{"formula": "amorphous SiO2 surface with an OH density of 4.1 nm⁻²", "case": "etch step (*O)3SiF + H2O(g) → (*O)2SiF(OH) + *OH (H2O breaking the Si-O back bond), initial first coordination shell of one Si: F at 1.59 Å and O at 1.60, 1.63, 1.63 Å, in-plane cell area 1.45 nm²", "xc": "r2SCAN+rVV10", "remark": "one patch of a glass that a learned potential made; one site of one small amorphous model; the reference surface relaxed to a lower form; the surface is metastable, as it has a lower form", "r(Si–O) for the newly formed bond, product [angstrom]": 1.61, "r(O–H) for the newly formed bond, product [angstrom]": 0.96}